Computed values

At the r2SCAN meta-GGA level, ZnBe15O16 [P3m1] (temperature: 300) shows a lattice thermal conductivity along c at 300 K by the Boltzmann equation in r2SCAN of 47.15 W/(m K).

At the r2SCAN meta-GGA level, GeSiO4 [Cmmm] (temperature: 300) shows a lattice thermal conductivity along c at 300 K by the Boltzmann equation in r2SCAN of 68.51 W/(m K).

At the r2SCAN meta-GGA level, CuAu-ordered GaAlN2 [P-4m2, #115] (temperature: 300) shows a lattice thermal conductivity along c at 300 K by the Boltzmann equation in r2SCAN of 118.62 W/(m K).

According to r2SCAN+rVV10, MgCd3Sb8 [C222, #21] (temperature: 300) has a lattice thermal conductivity along c at 300 K by the Boltzmann equation in r2SCAN of 1.90 W/(m K).

According to r2SCAN meta-GGA, CuV3O8 [P-1, #2] (temperature: 300) has a lattice thermal conductivity along c at 300 K by the Boltzmann equation in r2SCAN of 2.32 W/(m K).

According to r2SCAN meta-GGA, Y3O4Br [Cmcm, #63] (temperature: 300) has a lattice thermal conductivity along c at 300 K by the Boltzmann equation in r2SCAN of 5.18 W/(m K).

At the r2SCAN meta-GGA level, beryllium silicate (Be2SiO4) [I-42d, #122] (temperature: 300) shows a lattice thermal conductivity along c at 300 K by the Boltzmann equation in r2SCAN of 84.32 W/(m K).

According to r2SCAN+rVV10, AlWSiON3 [P3m1, #156] (temperature: 300) has a lattice thermal conductivity along c at 300 K by the Boltzmann equation in r2SCAN of 5.43 W/(m K).

According to r2SCAN+rVV10, MgIn2SnP4 [I-42m] (temperature: 300) has a lattice thermal conductivity along c at 300 K by the Boltzmann equation in r2SCAN of 25.32 W/(m K).

According to r2SCAN+rVV10, CuGaGe2P4 [I-4, #82] (temperature: 300) has a lattice thermal conductivity along c at 300 K by the Boltzmann equation in r2SCAN of 51.08 W/(m K) and a rise in the lattice thermal conductivity in r2SCAN with dispersion forces at 300 K with one isotope of each element of 9.1 %.

According to r2SCAN meta-GGA, Cs4Rb2Ti2O7 [P21/c] (temperature: 300) has a lattice thermal conductivity along c at 300 K by the Boltzmann equation in r2SCAN of 0.55 W/(m K).

At the r2SCAN meta-GGA level, La2BiTh2O3NTe [Pmm2, #25] (temperature: 300) shows a lattice thermal conductivity along c at 300 K by the Boltzmann equation in r2SCAN of 1.98 W/(m K).